When ring-opening reaction of cyclo[CCH(O)CH₂CH₂CCHCHCH]* to adsorbed CCHCHCHCCH₂CH₂CHO over Rh(111) is calculated with harmonic transition-state theory on RPBE//rev-vdW-DF2, the log10 k_fwd (s⁻¹) at 200 °C is 5.9, the log10 k_fwd (s⁻¹) at 300 °C is 7.2, the log10 k_fwd (s⁻¹) at 400 °C is 8.2 and the log10 of the reverse rate coefficient in s⁻¹ at 300 °C is 6.5.
We ran ωB97M-V//ωB97X-D3(BJ) on gaseous LaCl2(NHMe2) (name: dichloro(dimethylamine)lanthanum) (remark: not checked against measurements) and found that its AIE is 4.92 eV.
We ran r²SCAN+rVV10 on one He atom in amorphous-phase SiO₂ (at one cell's bottleneck, in a ring of 7 Si and 7 O atoms, centred 2.12 Å from the nearest atom of the undisturbed glass, closest contact He to O 2.35 Å, at the transition state) (remark: a learned potential made the glass) and found that its guest harm. vib. freq. (highest, glass fixed) is 430 cm-1 and its 2nd highest harmonic frequency from the guest-only partial Hessian is 240 cm-1.
We ran RPBE on rescaled rev-vdW-DF2 geometries on chlorine incorporated at one Si lattice site 1.9 Å beneath the PtSi(011) surface (Si-terminated) (axes b < a < c) (remark: the same calculation in rev-vdW-DF2 missed its lab check on pure metals; metastable, as a structure with a displaced host atom lies over 1 eV lower) and found that its reaction energy for substituting Cl for Si, consuming HCl(g) and yielding ½ H₂(g) and Si(s) is 3.81 eV and its segregation energy ΔE_seg referenced to a like site 5.1 Å beneath the surface (negative values favour this site) is 0.33 eV.
We ran rev-vdW-DF2//r²SCAN+rVV10 on the reaction SiH3CH3(g) → SiH2CH3* + H* (dissociative adsorption) at the two atoms of one dimer (bare Si and bare Si) on 2×1 reconstruction of the clean Si(001) surface (2.36 nm² cell) (remark: r2SCAN+rVV10 missed its lab check on barriers) and found that its activation energy from the adsorbed state is 0.39 eV, its TS energy vs. separated reactants is -0.16 eV, its ΔE‡_rev is 1.95 eV and its energetic span of the reaction path (largest rise from any state to a later one) is 0.39 eV.
When Y3NiAl3Ge2 (space group P-62m) (r2SCAN structure) is calculated with PBEsol + Boltzmann transport with a constant relaxation time (remark: the same calculation in r2SCAN missed its lab check on Hall coefficients for a constant mean free path; a component's sign depends on the scattering that is assumed), the 295 K ordinary Hall coeff. (low field, B along a, − for electrons, + for holes) is 0.350 ×10⁻¹⁰ m³/C, the low-field ordinary Hall coefficient RH at 295 K for B ∥ c is -2.27 ×10⁻¹⁰ m³/C and the orientationally averaged weak-field ordinary Hall coefficient at 295 K is -0.522 ×10⁻¹⁰ m³/C.
When an O atom (neighbours Zn at 1.86 Å (which has 3 O), Ga at 1.87 Å (4 O), Ga at 1.97 Å (4 O); 2.21 Å from the defect) at an O vacancy (charge +2; the missing O was bonded to 1 Ga and 3 Zn; nearest metals Ga at 2.1 Å, Zn at 2.2 Å, Zn at 2.4 Å, Zn at 3.1 Å and Zn at 3.1 Å) in a-GaZnO (Ga:Zn = 1:2) is calculated with DFT (r2SCAN) (remark: not checked against measurements; a learned potential made the glass; without the cell's charged background, about 0.2 eV higher per unit of positive charge; with the core hole its sign may differ), the initial-state contribution to the O 1s binding energy shift from the average over O atoms in the defect-free film is 0.67 eV and the initial-state contribution to the O 1s binding energy shift, referenced to the same atom with no defect present is 0.81 eV.
When silicon oxidation by aqueous H₂O₂ in the cluster approximation (Si-Si bond of Si(SiH₃)₂(OH)-SiH₃) (no further explicit waters, etchant at 1 mol/L, one-step oxidation) is calculated with r²SCAN-D4/SMD//B3LYP-D4 (remark: this method missed its lab check), the complexation free energy at 25 °C (reactant complex minus separated reactants) is 19.7 kJ mol⁻¹ and the Gibbs free energy change from the separated reactants to the product complex at 25 °C is -500.9 kJ mol⁻¹.
When an In atom (bonded to 5 O; to 6 O without the defect; 3.96 Å from the defect) at interstitial H (charge -1; as a hydroxyl; nearest metals Ga at 2.5 Å, In at 2.7 Å, Ga at 2.8 Å, In at 3.1 Å and Ga at 3.3 Å) in a-InGaO (In:Ga = 1:1) is calculated with DFT (r2SCAN) (remark: not checked against measurements; a learned potential made the glass; it may ionize in a larger cell; metals trap two of the electrons, and in HSE06 such forms are almost never as stable as charge +1; includes a lasting rearrangement of the glass; without the cell's charged background, about 0.2 eV higher per unit of positive charge; with the core hole its sign may differ), the initial-state contribution to the In 1s binding energy shift from the average over In atoms in the defect-free film is -0.16 eV and the initial-state contribution to the In 1s binding energy shift, referenced to the same atom with no defect present is 0.11 eV.
We ran rev-vdW-DF2//r²SCAN+rVV10 on the reaction SiCl3* → SiCl2* + Cl* (decomposition of an adsorbed fragment; the group's Cl moves to a surface Si atom that is two bonds from its site, and its Si atom bonds to a surface Ge atom that is two bonds from its site) at the two atoms of one dimer (Si-SiCl3 and Si-Cl) on otherwise clean Si0.5Ge0.5(001)-2×1, strained to the lattice of Si (−2.0%) (2.36 nm² cell) (remark: not checked against measurements; one random arrangement of the alloy; the reference surface relaxed to a lower form) and found that its reaction energy to the product, at the best site found is -0.14 eV.
When a pair of neutral Cd and Hf atoms in vacuum (lowest electronic state found, relative to the separate atoms) is calculated with scalar-relativistic LDA (remark: not checked against measurements), the interaction energy at a separation of 0.4 Å is 7731.7 eV, the interaction energy at a separation of 0.45 Å is 5335.2 eV, the interaction energy at a separation of 0.5 Å is 3759.9 eV, the interaction energy at a separation of 0.6 Å is 2018.5 eV, the interaction energy at a separation of 0.7 Å is 1151.0 eV and the interaction energy at a separation of 0.8 Å is 671.3 eV.
When cyclo[CH2CH2CH2CH2CH2CH2] adsorbed on Co(0001) is calculated with rev-vdW-DF2 (remark: this method missed its lab check on binding energies), the G_ads (harmonic), 10 Pa, 200 °C is 0.49 eV, the G_ads (harmonic), 10 Pa, 300 °C is 0.71 eV and the G_ads (harmonic), 10 Pa, 400 °C is 0.93 eV.
We ran HSE06-D3(BJ)//r²SCAN+rVV10 on the reaction Al(OCH3)2* + F* → Al vacancy + AlF(OCH3)2(g) at a top Al atom (originally bonded to 4 F and 2 O) on amorphous AlOF (in a rebuilt form of the surface, 1.39 nm² cell) (remark: not checked against measurements; one site of one small amorphous model) and found that its E_des(etch product) is 6.12 eV.
We ran r²SCAN + T-matrix and Boltzmann transport on a vacancy on the O sublattice of α-Ga₂O₃ (space group #167) (charge +2, no free-carrier scattering, 1e20 defects/cm³, averaged over directions) (remark: this method missed its lab check on dopants that give free carriers; the defect's scattering is probably a little low; the change in the bonds probably reaches beyond the atoms calculated; a lower structure may have been missed; this charge state may not be the stable one) and found that its κ_lat(200 K) is 21.8 W/m·K, its κ_lat(400 K) is 10.5 W/m·K and its κ_lat(600 K) is 7.05 W/m·K.
When an O atom (neighbours Ga at 1.84 Å (which has 4 O), Zn at 1.98 Å (4 O), In at 2.11 Å (5 O); 3.14 Å from the defect) at an O vacancy (charge +2; the missing O was bonded to 2 In and 1 Ga; nearest metals In at 2.2 Å, Ga at 2.3 Å, Zn at 2.8 Å and In at 3.3 Å) in amorphous InGaZnO4 of low density (4.75 g/cm³) is calculated with r²SCAN with half a core hole (remark: such values missed their lab check; a learned potential made the glass; includes a lasting rearrangement of the glass), the O K-edge XAS onset shift vs. the same atom in the defect-free structure is 0.10 eV and the change in oxygen K-edge X-ray absorption centroid energy from that of the same atom without the defect is -0.36 eV.
When the gas-phase ion-pair formation e⁻ + SiF2(SMe) → SiF(SMe)⁺ + F⁻ + e⁻ is calculated with CCSD(T)//ωB97X-D3(BJ) (remark: not checked against measurements), the thermochemical reaction threshold ΔE(0 K) is 10.32 eV.